Simulation summary

Compound	Space group	Functional	Remark	Energy of mixing ΔE_mix (reference states: Cs5AgSe3 and Cs5AgS3, both in space group P31m) [meV atom⁻¹]
AgCs5SeS2	Cm, #8	PBEsol	doubtful: it includes the strain energy of another functional's geometry	-1.000